an O vacancy decorated with NH near the interface of amorphous HfO2 on amorphous In2O3 (in the amorphous HfO2, 2.0 Å away from interface 1) was studied in hybrid DFT (HSE06) (remark: one site in one model; the passivant doesn't stay bonded at the defect), where its net spin moment of the cell at charge +3 equals 1 μ_B and its peak single-atom spin from Hirshfeld population analysis, on N, in the +3 charge state equals 0.49 μ_B.
The F(S) defect in wurtzite CdS [P63mc] (μ_i = μ_i(pure element) for every species) was studied in r2SCAN+rVV10 with HSE06 band edges (remark: not checked against measurements), where its formation energy (E_F = E_g/2) equals -1.69 eV and its equilibrium charge state for a mid-gap Fermi level equals 1 e.
wurtzite AlN alloyed with Sc at 25% of the cation sites ((0001) film, -3% biaxial strain, one Al36Sc12N48 SQS) was studied in r2SCAN+rVV10 (remark: not checked against measurements), where its clamped static relative permittivity perpendicular to the c axis equals 8.77 and its clamped static relative permittivity along the c axis equals 10.58.
Within PBE0-D3(BJ)//ωB97X-D3(BJ), the gas-phase silylation TiI4 + SiH4 → Ti(SiH3)I3 + HI (remark: not checked against measurements) is found to have a H(products) − H(reactants) at 298 K of 149.9 kJ mol⁻¹.
Within PBEsol on r2SCAN geometries, the v(Zr)^{×} defect in Zr [P63/mmc] (remark: not checked against measurements) is found to have an E_form of 2.18 eV.
An O atom (bonded to 1 In, 1 Ga and 1 Zn; 3.80 Å from the defect) at interstitial H (charge -1; as a hydroxyl; nearest metals Zn at 2.5 Å, Zn at 2.6 Å, Ga at 2.7 Å, Zn at 2.8 Å and Ga at 3.2 Å) in melt-quenched amorphous InGaZnO4 (quench rate 3 K/ps) was studied in LAK on r2SCAN geometries (remark: such values missed their lab check; a learned potential made the glass; metals trap two of the electrons, and in HSE06 such forms are almost never as stable as charge +1; includes a lasting rearrangement of the glass), where its C_Q(¹⁷O) equals 4.13 MHz.
Within r2SCAN ΔSCF on HSE06 geometries, the mean line of the regular As atoms inside the In0.5Al0.5As in a stack of In0.5Al0.5As coherently grown on (001)-oriented In0.5Ga0.5As (remark: one small model of the interface; the alloy is an ordered stand-in; includes this model's interface dipole) is found to have an As 3d binding-energy shift from gaseous AsH3, with the solid referenced to the VBM of In0.5Ga0.5As and the gas to the vacuum level of -8.43 eV.
Within HSE06 on r2SCAN+rVV10 geometries, a freestanding anatase-phase (I41/amd) TiO2 nanosheet with (101) faces and 4 cation layers (clean slab with optimized in-plane lattice vectors, areas as cleaved) (remark: this method missed its lab check; the k-mesh can miss a band edge) is found to have an IE from the bulk valence band edge (two-face mean) of 8.42 eV.
wurtzite Al0.75Sc0.25N with O on 12.5% of the anion sites and compensating vacancies on 4.17% of the cation sites (stress-free, one quasi-random Al34Sc12N42O6 cell, uniform polarization reversal through the layered hexagonal structure) was studied in DFT (LDA), where its ½ΔP on switching, c-axis component equals 106.3 μC/cm2.
Cl adlayer on the Rh(111) surface (simulation cell of 1.01 nm² in the surface plane) was studied in r2SCAN+rVV10//rev-vdW-DF2 (remark: a forced packing, past saturation; the slab's lower magnetic state isn't used), where its mean reaction energy per adsorbate for forming the adlayer from Cl2(g), at 12.9 nm⁻² equals -1.24 eV.
a free-standing (100) film of 6 cation layers cut from β (C2/m) Ga2O3 (indexed on a 12.2 × 3.0 × 5.8 Å cell, 2×1 cell, with 2 × (O replaced by 2 F) on each face per 35 Å² cell) was studied in r2SCAN+rVV10 (remark: not checked against measurements; the k-mesh can miss a band edge), where its average ionization potential of the two surfaces equals 9.41 eV, its average electron affinity (EA) of the top and bottom surfaces equals 6.28 eV and its computed energy gap (counting any surface states) equals 3.12 eV.
Interstitial O in TiAl3 [I4/mmm] (most stable site, O next to 3 Al and 2 Ti, O taken from O2 gas) was studied in DFT (r2SCAN) (remark: not checked against measurements), where its dissolution energy neglecting zero-point vibrations equals -2.26 eV and its solution energy E_sol including zero-point energy equals -2.24 eV.
Within RPBE//rev-vdW-DF2, chlorine loss from adsorbed SiCl2N(CH3)2 (SiCl2N(CH3)2* → SiClN(CH3)2* + Cl*) on the Si/Ti-terminated C54-TiSi2(131) slab with bulk axes a < b < c (remark: a reactant or product has no intact minimum) is found to have an E_a from the adsorbed reactant of 0.04 eV.
The Cu(i) defect in monoclinic HfO2 [P21/c] (charge +2, spin 1/2, about Ci symmetry, nucleus: Cu with 4 O at 1.90 to 1.91 Å and 2 Hf at 2.55 Å, part of the defect and with the most spin) was studied in PBEsol on HSE06 geometries (remark: not checked against measurements), where its copper-63 quadrupolar coupling constant equals 9.37 MHz.
an isolated pair of neutral Li and B atoms (lowest electronic state found, relative to the separate atoms) was studied in scalar-relativistic Hartree-Fock (remark: not checked against measurements), where its interaction energy at a separation of 1.2 Å equals 4.236 eV, its interaction energy at a separation of 1.3 Å equals 2.782 eV, its interaction energy at a separation of 1.4 Å equals 1.717 eV, its interaction energy at a separation of 1.5 Å equals 0.961 eV, its interaction energy at a separation of 1.6 Å equals 0.443 eV and its interaction energy at a separation of 1.8 Å equals -0.354 eV.
Within r2SCAN with a full core hole, an O atom (neighbours In at 2.12 Å (which has 5 O), In at 2.13 Å (5 O), In at 2.21 Å (5 O), In at 2.44 Å (6 O); 1.59 Å from the defect) at an O vacancy (charge +2; the missing O was bonded to 3 In; nearest metals In at 2.3 Å, In at 2.4 Å, In at 2.5 Å, In at 2.8 Å and Ga at 3.7 Å) in amorphous In-Ga-O with In:Ga = 3:1 (remark: such values missed their lab check; a learned potential made the glass) is found to have an O K-edge XAS onset shift vs. the same atom in the defect-free structure of 0.14 eV and an O K-edge XAS spectral centroid relative to that of the same atom in the absence of the defect of -0.05 eV.
Within CCSD(T)//ωB97X-D3(BJ), the gas-phase dissociative ionization e⁻ + PH2(NHMe) → PH(NHMe) + H⁺ + 2 e⁻ (remark: not checked against measurements) is found to have a thermodynamic threshold (T = 0 K) of 16.80 eV.
Within hybrid DFT (HSE06), wurtzite ZnO co-doped with Na (8.33% of cation sites) and Ga (8.33% of cation sites) (cell and ions relaxed to zero stress, one Zn40Na4Ga4O48 SQS cell, single ferroelectric domain) (remark: not checked against measurements) is found to have a piezoelectric stress coefficient e33 of 1.13 C m⁻², a piezoelectric stress coefficient e31 of -0.50 C m⁻², a piezoelectric stress coefficient e15 of -0.40 C m⁻² and an effective e31 of a clamped film of -1.07 C m⁻².
An O atom (bonded to 4 In; 3.39 Å from the defect) at interstitial H (charge -1; as a hydroxyl; nearest metals In at 2.6 Å, In at 2.7 Å, In at 2.7 Å, In at 2.8 Å and In at 2.9 Å) in amorphous multicomponent oxide with In, Ga and Zn cations in a mole ratio of 10:1:1 was studied in LAK on r2SCAN geometries (remark: such values missed their lab check; a learned potential made the glass; it may ionize in a larger cell; metals trap two of the electrons, and in HSE06 such forms are almost never as stable as charge +1), where its C_Q(¹⁷O) equals 2.76 MHz.
Mg diffusing interstitially in CuAu-type In0.5Ga0.5As (an ordered alloy, path: the lowest for long-range travel within one plane, charge +2) was studied in hybrid DFT (HSE06) (remark: a rival form or path lies close; not checked against measurements), where its lowest principal value of the elastic dipole difference, saddle point minus orientation-averaged ground state (positive = expansive) equals -1.3 eV, its intermediate principal component of the activation elastic dipole, saddle point minus orientation-averaged ground state (positive if it expands the crystal) equals 2.0 eV and its largest eigenvalue of ΔP_ij = P_ij(saddle) − ⟨P_ij(ground state)⟩ averaged over orientations (positive for lattice expansion) equals 3.1 eV.
the reaction CH3CH2CH2CH* → CH3CH2CH2C* + H* on Ru(0001) was studied in rev-vdW-DF2, where its d(C–H) at the transition state for the bond being cleaved equals 1.44 Å, its abs(ν_imag) at the TS, rigid slab equals 526 cm⁻¹, its transition-state net Bader charge of the adsorbate equals -0.41 e and its zero-point vibrational energy correction to the forward reaction barrier equals -0.08 eV.
Pca2₁ ZrO2 with 6.25% Y on cation sites, compensated by vacancies on 1.56% of O sites ((001) film, -3% biaxial strain, one Zr30Y2O63 SQS) was studied in r2SCAN+rVV10, where its mean Z* of Y equals 4.03 e, its mean Z* of Zr equals 5.35 e and its mean Z* of O equals -2.68 e.
F on O's site in ZrSiO4 [I41/amd] (charge +1) was studied in DFT (r2SCAN) (remark: such values missed their lab check, which had only other elements), where its initial-state chemical shift of the zirconium 3d binding energy for one atom 2.3 Å from the centre of the defect, referenced to the perfect lattice equals 0.53 eV and its initial-state chemical shift of the zirconium 3d binding energy for one atom 2.5 Å from the centre of the defect, referenced to the perfect lattice equals 0.48 eV.
Within vdW-DF2, TaCl5 adsorbed at the bare (110) facet of NiAl (coverage 1.08 × 10¹⁴ cm⁻², molecular state) is found to have a shortest Ta_ads–Ni_surf bond distance of 2.53 Å.
Within DD-RSH-CAM, Na on Sc's site in ScAl7N8 [Cm] (an ordered alloy) (remark: this charge state isn't settled) is found to have a Na–N nearest-neighbour bond length for charge +4 of 2.28 Å, an off-center distance of the Na dopant, charge state +4 of 1.29 Å, a Na–N nearest-neighbour bond length for charge -1 of 2.14 Å, an off-center distance of the Na dopant, charge state -1 of 0.06 Å, a Na–N nearest-neighbour bond length for charge -2 of 2.15 Å and an off-center distance of the Na dopant, charge state -2 of 0.05 Å.
Within r2SCAN+rVV10, one N2 molecule in non-crystalline SiCN hydrogenated to 39 at.% H (cell formula Si36N22C28H54) (at rest in the lowest-energy site of one cell, centered 2.75 Å from the nearest atom of the pristine glass, shortest contact N–H 2.67 Å) (remark: the glass is a bond-switching model) is found to have a Bader charge q_mol of the molecule of -0.01 e, an intramolecular bond length of 1.113 Å, a max. atomic displ. (host atoms) of 0.05 Å and a glass deformation energy E_def of 0.00 eV.
Within a collision-limit estimate on CCSD(T)//PBE0-D3(BJ), the gas-phase reaction MoF5 → MoF4 + F (remark: not checked against measurements) is found to have a log10 of an upper bound on the high-pressure rate constant in s⁻¹ at 200 °C of -25.3, a log10 of an upper bound on the high-pressure rate constant in s⁻¹ at 300 °C of -17.9 and a log10 of an upper bound on the high-pressure rate constant in s⁻¹ at 400 °C of -12.7.
Within ωB97X-D3(BJ), the ScBr3···H pre-reaction complex for gas-phase abstraction leading to ScBr2 + HBr (S = 1/2) is found to have a molar entropy at 298 K and 1 bar referenced to the isolated reactants of -84.1 J/(mol K), a d(Sc–H) of the additional bond between the reactants of 1.97 Å, a Sc-H MBO (additional reactant–reactant bond) of 0.49, a sum of Hirshfeld charges on the atoms of the first reactant of 0.00 e and a spin density summed over the first reactant's atoms of 0.65.
The reaction O-HfCl2(OH)* + H2O → O-HfCl(OH)2* + HCl (co-reactant's ligand exchange; following O-H* + HfCl4 → O-HfCl3* + HCl and then O-HfCl3* + H2O → O-HfCl2(OH)* + HCl; the grafted Hf is bonded to one O and one OH of the surface) on alpha-cristobalite SiO2 (101) surface, single silanol coverage 4.9 /nm² (1.63 nm² slab cell) was studied in transition-state theory on r2SCAN+rVV10 (remark: this method missed its lab check on barriers; the products lie above the transition state), where its log k (base 10, s⁻¹) referenced to the adsorbed state, T = 400 °C equals 7.4.
Within PBEsol on HSE06 geometries, the (v(N) + Mg(Si)) complex in β-Si3N4 (charge -2, spin 1/2, on the N site with 3 Si at a mean 1.73 Å, about Cs symmetry, nucleus: N with 3 Si at 1.72 to 1.78 Å, 1.78 Å from the atom with the most spin) is found to have a ¹⁴N Fermi contact hyperfine constant of 9.84 MHz, a dipolar hyperfine coupling T of ¹⁴N (A∥ = A_iso + 2T) of 0.68 MHz, a ¹⁴N nuclear quadrupole coupling constant of -2.20 MHz and a spin-up minus spin-down electron count in the atom's Voronoi cell of 0.014 electrons.
Within hybrid DFT (HSE06), the (Cl(i) + S(Si)) complex in Si (charge 0, spin 1/2, about Cs symmetry, nucleus: Si with 4 Si at 2.34 to 2.36 Å, 3.44 Å from the atom with the most spin, mean of 2 alike) is found to have a spin-up minus spin-down electron count in the atom's Voronoi cell of 0.021 electrons, a s-projected spin magnetization within the atom's PAW sphere of 0.003 electrons, a PAW-sphere p spin population of the atom of -0.001 electrons and a d-orbital spin population in the atom's PAW sphere of 0.003 electrons.
the [Ce(OH)(H2O)7]²⁺ complex in water (dodecahedral, doublet) was studied in ωB97M-V/SMD//B3LYP-D4 with no outer waters, where its HOMO energy level (E_HOMO) equals -8.641 eV, its E_LUMO (possibly a diffuse state) equals 0.228 eV, its ΔE_solv (continuum model) equals -938.0 kJ mol⁻¹ and its dipole moment in the center-of-mass frame equals 11.41 D.